Calculated properties

With LAK ΔSCF on r2SCAN geometries, we obtain for an added C atom (bonded to 1 Ti at 1.87 Å and 2 Hf at 2.00 to 2.08 Å; 2.1 Å into the amorphous HfO2 from the electrode's outer plane) at C on O's site (2.1 Å into the amorphous HfO2 from the electrode's outer plane) in a stack of a-HfO₂/a-SiO₂ between TiN(001) electrodes with 1.7 extra O atoms per nm² (remark: atoms' shifts narrowly missed their lab check; one small model of the interface; includes a wider rearrangement of the stack; the oxide's binding energies are probably too high) a core-level C 1s binding energy (from the Fermi level, calibrated to one measured line) of 280.52 eV. With scalar-relativistic r2SCAN, we obtain for an isolated pair of neutral Be and Pb atoms (lowest electronic state found, positive if the Pb end is positive) a dipole moment (1.6 Å apart) of 0.02 D, a dipole moment (1.8 Å apart) of -0.42 D, a dipole moment (2 Å apart) of -0.65 D and a dipole moment (2.2 Å apart) of -0.71 D. With optB88-vdW//r2SCAN+rVV10, we obtain for the reaction N-H* + ZrCl4 → N-ZrCl3* + HCl on amorphous Si₃N₄ with surface densities of 4.3 NH₂ and 4.3 NH per nm² (1.16 nm² periodic slab model) (remark: r2SCAN+rVV10 missed its lab check on barriers; an unconfirmed saddle; its edge-sharing tetrahedra may be unusually reactive; one patch of a glass that a learned potential made; the slab has a lower form) an activation barrier (from the adsorbed state) of 1.10 eV and a transition-state energy (relative to the separated reactants) of -0.94 eV. Calculations on the Pᵢ defect in B₄C (Cm, No. 8) with G0W0 from r2SCAN + r2SCAN relaxation energies (remark: a lower state may be missing; a charge may not be stable; the host's gap may be too narrow; not converged with the cell's size; not checked against measurements) yield a transition level above valence band (-1/-3) of 3.65 eV. Calculations on the Σ35 (513)[11-2] symmetric tilt grain boundary in rock-salt MgO with GGA-PBEsol (remark: not checked against measurements) yield a grain boundary energy of 2.325 J/m². With rev-vdW-DF2, we obtain for an antiparallel SnS₂-on-HfS₂ bilayer along the AbC AcB → AbC BaC sliding path (sites labeled bottom to top, uppercase for anions and lowercase for cations, strained to the same lattice parameter) (remark: not checked against measurements) a lattice constant of 3.645 Å, a change in the electrostatic potential step (vacuum above minus below) of -67.0 mV and a switchable 2D polarization (half the magnitude of the change in the vertical dipole per area) of 0.297 pC/m. Calculations on BF3 adsorbed on Si(111), with one H on each top Si atom (coverage 0.87 per nm², intact) with HSE06-D3//r2SCAN+rVV10 (remark: not checked against measurements) yield an adsorption energy (negative if bound) of -0.16 eV. With HSE06-D3(BJ)//r2SCAN+rVV10, we obtain for the reaction Al* + 3 F* + 2 pyridine(g) → Al vacancy + AlF3(py)2(g) (py = pyridine) at a top Al atom (originally bonded to 2 O and 2 F) on amorphous Al2O3 with 7.2 F per nm² (1.11 nm² cell) (remark: not checked against measurements; one patch of a glass that a learned potential made; the surface is metastable, as it has a lower form) an overall reaction energy per atom removed of 0.48 eV.